Calculated properties

According to r2SCAN, an O atom (bonded to 1 Ga and 2 Zn; 2.71 Å from the defect) at interstitial H (charge -1; as H on metal; nearest metals In at 1.8 Å, Ga at 2.7 Å, Zn at 2.8 Å, Ga at 3.1 Å and In at 3.3 Å) in low-density a-InGaZnO₄ model with ρ = 4.75 g·cm⁻³ (remark: such values missed their lab check; a learned potential made the glass; usually not the lowest form at this charge; the sign means little, as η is near 1) has a quadrupole coupling C_Q of ¹⁷O of 4.92 MHz and a field-gradient asymmetry η of 0.94.